Simulation summary

crystal, symmetry, system, functional, remark, result, measured
alpha-MgH₂, P4₂/mnm, "(1 0 0) surface plane, 6.8 Å thick film", DFT (PBE), -, E_surf 0.55 J/m2, -
TiSSe, P3m1, "sheet, 2 layers", PBE+D3(BJ), doubtful, electron work function 5.40 eV, -
CdGeN2, P3m1, "(11-20) surface, 8.2 Å film", WC, -, ionization potential 4.97 eV, -
NiAgIn4, I422, -, SevenNet-0 (machine-learned potential), -, V/N 21.2 Å^3/atom, -
W₆Mo, R-3, "(11-20) surface plane, 17.9 Å thick film", DFT (PBE), -, average DOS within approximately ±0.2 eV of the Fermi level 0.611 states/eV per atom, -
TiSi, -, "(010) slab, slab thickness of about 8 Å", r2SCAN meta-GGA, -, electron work function 3.53 eV, -
beta-Si₃N₄, -, "(0001) surface plane, 5.8 Å thick film", PW91, -, electron affinity (EA) 3.92 eV, Si3N4 (amorphous): electron affinity 2 eV
Pd₂In₃, P-3m1, "(10-10) surface plane, 8.0 Å thick film", DFT (PBE), -, nearest-neighbor distance averaged over all atoms 2.734 Å; film thickness t from the outermost nuclear positions 6.675 Å; smallest interatomic separation 2.653 Å, -